DFT results

substitutional Ta on the W sublattice at the (211) twin boundary in C11b WSi2 (optimal segregation site, A = 0.85 nm² per solute atom) was studied in r²SCAN, where its r_min(Ta–Si) measured from the solute equals 2.49 Å, its r_min(Ta–W) measured from the solute equals 3.30 Å, its Bader partial charge of the Ta impurity atom equals 0.88 e and its Voronoi cell volume of the Ta solute equals 14.6 Å³.